## gas-phase protolysis Ni(tmeda)Cl2 + HCOOH → Ni(tmeda)(HCOO)Cl + HCl, tmeda: tetramethylethylenediamine
transition-state theory with Eckart tunneling on PW6B95-D3(BJ)//ωB97X-D3(BJ) results
remark: the same calculation in ωB97M-V missed its lab check on rates
log10 rate constant (cm3 molecule-1 s-1, 100 °C, high-P limit): -16.6
log10 rate constant (cm3 molecule-1 s-1, 200 °C, high-P limit): -16.3
log10 rate constant (cm3 molecule-1 s-1, 300 °C, high-P limit): -16.1
log10 rate constant (cm3 molecule-1 s-1, 400 °C, high-P limit): -15.9